Computed values

Si on S's site in free-standing monolayer GaS by r2SCAN+rVV10 (remark: such values missed their lab check) => transition level above valence band (+2/+1) -0.69 eV, transition level below conduction band (+2/+1) 3.49 eV, transition level relative to the vacuum level (+2/+1) -7.18 eV, transition level above valence band (+1/0) 0.04 eV, transition level below conduction band (+1/0) 2.77 eV, transition level relative to the vacuum level (+1/0) -6.46 eV
gaseous In(NH2)(NHtBu)2, name: amidobis(tert-butylamido)indium by binary-encounter-Bethe (BEB) theory on Hartree-Fock orbitals with an ωB97M-V threshold (remark: not checked against measurements) => total electron-impact ionization cross section at 50 eV 29.6 Å², total electron-impact ionization cross section at 70 eV 31.8 Å², total electron-impact ionization cross section at 100 eV 31.3 Å², total electron-impact ionization cross section at 200 eV 25.3 Å², total electron-impact ionization cross section at 500 eV 15.1 Å², total electron-impact ionization cross section at 1000 eV 9.20 Å²
interstitial C at the coincidence interface of Al-terminated θ-CuAl2(001) with TiN(001), optimal segregation site, A = 0.72 nm² per solute, coincidence lattice of 1:4 surface meshes, azimuthal rotation 0°, TiN strained by 0.3% and 0.3% by DFT (r2SCAN) (remark: an idealized interface, with no sites tried inside the TiN) => Voronoi volume of the C solute 11.2 Å³
elemental rhodium (Rh) (Fm-3m, #225), cleavage fracture on a (111) plane decorated with S_Rh substitutional defects, 4.0 S atoms/nm² (1 per 4 primitive surface cells), charge-neutral supercell, cleaved between atomic layers 2.19 Å apart by RPBE on rescaled r2SCAN geometries (remark: not checked against measurements; may be of another magnetic state) => relaxed work of separation (both faces together) 2.69 J/m²
P63mc GaN containing 2.7×10²¹ cm⁻³ of Hf_Ga substitutional defects (6.25% of Ga sites), periodic neutral impurities, r2SCAN lattice of the undoped host, spin-orbit coupling neglected by HSE06 on r2SCAN geometries (remark: not checked against measurements) => number of free electrons per dopant 1, calculated band gap of the undoped host 3.199 eV
OH-terminated α-Al2O3(1-102) with 4.1 terminal OH nm⁻² and 4.1 bridging OH nm⁻², band of the bend of OH bonded to Al (4 modes per cell) at the reacting site before the step O-H* + HfCl4 → O-HfCl3* + HCl, cell area 1.2 nm² by DFT (PBEsol) (remark: not checked against measurements) => infrared intensity (per cell, field normal to the surface) 59 km/mol
Mn diffusion along the Σ7 (21-30)[0001] symmetric tilt grain boundary in hcp Ru by DFT (r2SCAN) (remark: this method missed its lab check) => activation energy including any defect formation (along [0001]) 2.55 eV, activation energy including any defect formation (along [4-510]) 3.58 eV
wurtzite aluminium nitride, Re atom occupying an Al lattice site, total magnetic moment 0 μB for q = +4 and 1 μB for q = +3 by DFT (r2SCAN) (remark: an unsure charge correction; one charge would lose its carrier to a band; such values missed their lab check) => relaxation energy (charge +4, from the geometry of charge +3) 0.64 eV, Huang Rhys factor (charge +4, from the geometry of charge +3) 9.6, effective phonon energy (charge +4, along the +4/+3 configuration coordinate) 56 meV, relaxation energy (charge +3, from the geometry of charge +4) 0.69 eV, Huang Rhys factor (charge +3, from the geometry of charge +4) 10, effective phonon energy (charge +3, along the +4/+3 configuration coordinate) 58 meV
oxygen interstitial near the heterointerface of an amorphous Al2O3 film on amorphous InGaZn4O7, amorphous Al2O3 layer, 0.1 Å away from interface 1, bonded to 2 oxygen when the charge is +2, and to 2 aluminum and 3 zinc when it is -2 by TASK (remark: one site in one model; the glass itself may hold the carrier; not converged with the cell's size; its depth differs with its charge; the same calculation in HSE06 missed its lab check) => transition level above valence band of amorphous InGaZn4O7 (+2/0) 0.10 eV
wurtzite gallium mononitride (P63mc, #186), Mn-Sc pair (Mn_Ga–Sc_Ga), charge 0, spin 2, about Cs symmetry, nucleus: Mn with 4 N at 1.92 to 2.04 Å, part of the defect and with the most spin by hybrid DFT (HSE06) (remark: transition-metal guests' couplings missed their lab check; the orbital term is left out, and may be large) => isotropic ⁵⁵Mn hyperfine coupling a -98.2 MHz, axial ⁵⁵Mn hyperfine coupling b (A∥ = a + 2b) 21.8 MHz
SiO2 on Si3N4, added O atom (bonded to 2 Si at 1.61 to 1.62 Å with an angle of 121°; 2.9 Å into the amorphous Si3N4 from the interface) at interstitial O (charge 0; 2.9 Å into the amorphous Si3N4 from the interface) in a stack by PBEsol ΔSCF on HSE06 geometries (remark: atoms' shifts narrowly missed their lab check; one small model of the interface; atoms move off their sites; includes this model's interface dipole) => core-level O 1s binding-energy shift (relative to the mean line inside the amorphous SiO2 without the defect) -0.64 eV, initial-state part of the O 1s shift (relative to the mean line inside the amorphous SiO2 without the defect) -0.04 eV, final-state (screening) part of the O 1s shift (relative to the mean line inside the amorphous SiO2 without the defect) -0.60 eV
elementary step CC(O)CC(CF2)O* → CCCC(CF2)O* + O* on the Al/Cu-terminated η2-CuAl(001) surface, with cell axes ordered b < c < a by harmonic transition-state theory on RPBE//rev-vdW-DF2 (remark: the surface itself rearranges) => log10 of the forward rate constant in s⁻¹ (200 °C) 1.2, log10 of the forward rate constant in s⁻¹ (300 °C) 3.3, log10 of the forward rate constant in s⁻¹ (400 °C) 4.8, log10 of the backward rate constant in s⁻¹ (300 °C, per site at unit coverages) -3.6
Cl diffusion along the Cu(111)/O-terminated α-quartz SiO2(0001) coincidence interface, coincidence-site match of 4:1 surface cells, θ = 0°, SiO2 strain 2.8%, 2.8% by DFT (r2SCAN) (remark: this method missed its lab check; an idealized interface) => activation energy including any defect formation (along [-101]) 1.74 eV, activation energy including any defect formation (along [1-21]) 1.74 eV
baddeleyite (zirconium(IV) oxide), La-Ta pair (La_Zr–Ta_Zr), charge +1, spin 1/2, about C1 symmetry, nucleus: Zr with 7 O at 2.01 to 2.71 Å, 2.71 Å from the atom with the most spin by PBEsol on HSE06 geometries (remark: hardly checked against measurements for such a metal; a lower, rearranged state exists; the isotropic part is numerically unsure by about 3 MHz; the isotropic part lacks core polarization) => isotropic ⁹¹Zr hyperfine coupling a 5.29 MHz
Ge(111) with a full layer of H, one on each top Ge atom, etch step (*Ge)SiBr3 + H(g) → *Ge• + SiHBr3(g) (H• breaking the last Si-Ge back bond, from the Si side), 1.25 nm² surface cell by HSE06-D3(BJ)//r2SCAN+rVV10 with a ωB97M-V cluster correction (remark: not checked against measurements) => reaction energy (from the separated reactants to the separated products) -0.78 eV, reaction energy (from the separated reactants to the adsorbed products, before desorption) -1.30 eV, desorption energy of the gaseous product 0.52 eV
unsupported (111) nanosheet comprising 6 cationic layers of orthorhombic Pca21-Hf0.5Zr0.5O2, polar axis c, Hf and Zr in alternate planes, with 1 × (OH⁻ added on the positive face and H⁺ added on the negative face), doped with 1 Ti for Hf per 45 Å² cell, dopants in the middle layers by r2SCAN+rVV10 (remark: not checked against measurements; sensitive to the arrangement of H; its sign can depend on which middle layer the dopants took) => change on doping in the vacuum-level step (polarization's positive face minus polarization's negative face) -0.06 eV
am-In2O3, O atom (bonded to 3 In; 2.82 Å from the defect) at interstitial H (charge -1; as a hydroxyl; nearest metals In at 2.5 Å, In at 2.6 Å, In at 2.8 Å, In at 2.8 Å and In at 3.0 Å) by DFT (r2SCAN) (remark: such values missed their lab check; a learned potential made the glass; it may ionize in a larger cell; metals trap two of the electrons, and in HSE06 such forms are almost never as stable as charge +1; includes a lasting rearrangement of the glass) => quadrupole coupling C_Q of ¹⁷O 3.46 MHz, field-gradient asymmetry η 0.21
amorphous InGaZnO_x (In/Ga/Zn molar ratio 1/1/2), Zn atom (bonded to 4 O; 3.79 Å from the defect) at an O vacancy (charge +2; the missing O was bonded to 2 In and 2 Zn; nearest metals Zn at 2.3 Å, In at 2.3 Å, In at 2.4 Å, Zn at 2.9 Å and Zn at 3.2 Å) by LAK on r2SCAN geometries (remark: such values missed their lab check; a learned potential made the glass; includes a lasting rearrangement of the glass) => quadrupole coupling C_Q of ⁶⁷Zn -27.4 MHz
amorphous In-Zn oxide (In:Zn = 2:1), Zn atom (bonded to 4 O; 3.78 Å from the defect) (the higher in coupling of 2 such) at an O vacancy (charge +2; the missing O was bonded to 3 In; nearest metals In at 2.0 Å, In at 2.3 Å, Zn at 3.3 Å, In at 3.3 Å and In at 3.6 Å) by HSE06 on r2SCAN geometries (remark: such values missed their lab check; a learned potential made the glass; the structure isn't a minimum in HSE06; includes a lasting rearrangement of the glass) => quadrupole coupling C_Q of ⁶⁷Zn 15.9 MHz
cobalt monoaluminide (CoAl) (Pm-3m, #221), [221] tensile deformation with full transverse and shear relaxation by DFT (PBEsol) (remark: past the first instability in r2SCAN) => true tensile stress (at 17.5% tensile strain) 29.7 GPa, true tensile stress (at 20% tensile strain) 30.3 GPa, true tensile stress (at 22.5% tensile strain) 30.6 GPa, true tensile stress (at 25% tensile strain) 30.5 GPa, true tensile stress (at 27.5% tensile strain) 30.1 GPa, true tensile stress (at 30% tensile strain) 29.2 GPa
zinc blende aluminium arsenide (F-43m, #216), interstitial Ca diffusion, path: the lowest for long-range travel, charge +2 by DFT (PBEsol) (remark: not checked against measurements) => migration barrier 1.40 eV, migration volume (positive if pressure raises the barrier) 6.6 Å³, slope of the migration barrier with tensile biaxial strain in the (001) plane -30 meV/%, slope of the migration barrier with tensile strain under uniaxial stress along [110] (minimum over orientations) -58 meV/%, slope of the migration barrier with tensile strain under uniaxial stress along [110] (maximum over orientations) 29 meV/%
wurtzite Zn0.67Mg0.33O doped with Ge (4.17% of cation sites), charge-compensated by cation vacancies (4.17% of cation sites), 0 GPa, Zn28Mg16Ge2O48 quasirandom supercell, single configuration, one polar domain by r2SCAN+rVV10 (remark: this method missed its lab check) => piezoelectric constant d33 20.4 pm/V, piezoelectric constant d31 -8.2 pm/V, piezoelectric constant d15 -10.7 pm/V, piezoelectric constant d33,f of a clamped film (along c) 10.51 pm/V
zinc-blende ZnS(110) with one H2S per top-layer Zn, one third dissociated to SH + H, Cl atom (in Cl4Hf; bonded to Hf; Cl-Hf 2.34 Å; one of 2 alike) of reacted HfCl4 (turned into Cl4H2HfS (with H2S from the slab, on S and Zn)), 0.82 nm⁻² coverage by PBEsol ΔSCF on r2SCAN+rVV10 geometries (remark: its lab check passed, but had no case like this; the surface is metastable, as it has a lower form; other products may be lower) => core-level Cl 2p3/2 binding energy (from the vacuum level of the adsorbate-free surface, calibrated to one measured line) 203.60 eV
α-cristobalite SiO2(101) with a single-silanol surface concentration of 4.9 × 10¹⁴ cm⁻², reaction Sn-O-H* + SiCl4 → Sn-O-SiCl3* + HCl (next cycle's ligand exchange; following O-H* + SnCl4 → O-SnCl3* + HCl and then O-SnCl3* + H2O → O-SnCl2(OH)* + HCl and then O-SnCl2(OH)* + H2O → O-SnCl(OH)2* + HCl and then O-SnCl(OH)2* + H2O → O-Sn(OH)3* + HCl; the grafted Sn is bonded to one O and one OH of the surface), 1.63 nm² supercell by r2SCAN+rVV10 (remark: the starting surface has a lower form) => highest occupied level of the slab (after the step, with any gaseous product gone, relative to vacuum) -8.20 eV, lowest unoccupied level of the slab (after the step, with any gaseous product gone, relative to vacuum) -3.27 eV, change in the cell's outward dipole (after the step, with any gaseous product gone, from the surface before the step) -0.21 e Å
In_Ni in a-Ni50Zr50, averaged over sites by DFT (r2SCAN) (remark: this method missed its lab check; a learned potential made the glass; only 1 site gave a value; sites were chosen for an easy hop of the host's atom) => activation energy of the vacancy hop relative to Ni's own (barrier difference less binding) -0.49 eV
Y,W-codoped polar orthorhombic HfO2 (Pca2₁) with 12.5% Y and 6.25% W on the cation sites, σ = 0, single SQS configuration, Hf26Y4W2O64 by DFT (PBEsol) (remark: not checked against measurements) => mean optical permittivity 5.21
Si replacing Ir at the coincidence interface of IrAl(110) with O-terminated α-quartz SiO2(0001), 1 solute per 1.27 nm², 10:6 surface unit cell match, twist angle 0°, SiO2 strain 1.4% and -0.6% by DFT (r2SCAN) (remark: not checked against measurements; an idealized interface, with no sites tried inside the SiO2; the partner has distorted; the host has moments that may be an artifact; a lower, rearranged form isn't counted; the conductor would break within itself first; the fracture surfaces are metastable; the bare oxygen-rich face may have a lower form) => free-surface segregation energy from a substitutional site in bulk IrAl (negative if bound) (solute on the IrAl fracture surface) -4.93 eV
Mo3Al (Pm-3n, #223), vacancy-mediated migration of Si, starting from Si_Mo + V_Mo, lowest-energy pair with Si moved to the Al site by PBEsol on r2SCAN geometries (remark: not checked against measurements; the host rearranges differently round the pair and the lone vacancy) => solute-vacancy binding energy (positive if they attract) 1.30 eV
4H-carborundum, Ga atom occupying a C lattice site, polytype 4H, hexagonal C lattice position, uncharged, paramagnetic with 1 unpaired e⁻ by DFT (PBEsol) (remark: rough, as its electronic state depends on the k-points; sensitive to a small gap between the defect's levels) => on-site force constant of Ga (softest direction) 16.2 eV/Å², on-site force constant of Ga (intermediate direction) 20.8 eV/Å², on-site force constant of Ga (stiffest direction) 22.6 eV/Å²
β-gallium sesquioxide, Fe-H pair (Fe_Ga–H_i), charge 0, spin 2, on the Ga site with 6 O at a mean 2.00 Å, about C1 symmetry, nucleus: O with 2 Ga at 1.80 to 1.89 Å and 1 Fe at 2.06 Å, 2.06 Å from the atom with the most spin by r2SCAN on HSE06 geometries (remark: in a test radical the isotropic part was over 25% off the all-electron value) => isotropic ¹⁷O hyperfine coupling a -12.8 MHz, axial ¹⁷O hyperfine coupling b (A∥ = a + 2b) -1.85 MHz
Si(100)-(2×1) with every dimer capped by one OH and one H, the OH groups aligned on one side of the row, N atom (in a molecule with no bond to the surface; bonded to 2 H and C; accepting an H bond from O, donating an H bond to O) of intact adsorbed BuNH2, 0.85 nm⁻² coverage by PBEsol ΔSCF on r2SCAN+rVV10 geometries (remark: not checked against measurements; the surface is metastable, as it has a lower form) => core-level N 1s binding-energy shift (relative to N bonded to 2 H and C in gaseous BuNH2) -1.17 eV
W (Im-3m), (523) surface, unreconstructed, vicinal to (211) by DFT (PBEsol) (remark: not checked against measurements) => work function 4.46 eV; vs measured: W (Im-3m): work function 4.6 eV (approximate mid-value of reported values)